Computed values

* SrCdAgSn2 [I-4m2]: PBEsol DOS near E_F (about ±0.2 eV) 0.225 states/eV per atom, polarization-averaged intraband plasma energy 4.335 eV, unscreened plasma energy in the basal plane 4.558 eV, ω_p ∥ c 3.851 eV, orientationally averaged ρλ figure of merit 24.36 10⁻¹⁶ Ω m², basal-plane resistivity scaling figure of merit (ρ_0λ) 22.52 10⁻¹⁶ Ω m²
* ZrNbV2N4 [Pmm2]: AM05 DOS near E_F (about ±0.2 eV) 0.481 states/eV per atom
* Mo5Ru [P4/mmm], at the lattice parameters of Ta5Ru: PBEsol DOS near E_F (about ±0.2 eV) 1.100 states/eV per atom, polarization-averaged intraband plasma energy 4.493 eV, unscreened plasma energy in the basal plane 4.728 eV, ω_p ∥ c 3.981 eV, orientationally averaged ρλ figure of merit 9.449 10⁻¹⁶ Ω m², basal-plane resistivity scaling figure of merit (ρ_0λ) 8.138 10⁻¹⁶ Ω m²
* rutile MoO2: PBEsol DOS near E_F (about ±0.2 eV) 0.545 states/eV per atom, spin polarisation in the vicinity of the Fermi level 36.39 %, maximum atom-resolved spin moment 1.198 μ_B
* MgIrZn [Amm2]: r2SCAN DOS near E_F (about ±0.2 eV) 0.236 states/eV per atom, polarization-averaged intraband plasma energy 4.980 eV, orientationally averaged ρλ figure of merit 15.68 10⁻¹⁶ Ω m²
* PdAu2Zn [I-4m2]: r²SCAN+rVV10 DOS near E_F (about ±0.2 eV) 0.235 states/eV per atom, ⟨v_F⟩ 11.40 10⁵ m/s
* Hf2RuN3 [Immm], at the lattice parameters of Hf2NbN3: PBEsol DOS near E_F (about ±0.2 eV) 0.248 states/eV per atom
* Cd2La2Sb2N [I4/mmm], at the lattice parameters of Mg2La2Sb2N: mBEEF DOS near E_F (about ±0.2 eV) 0.366 states/eV per atom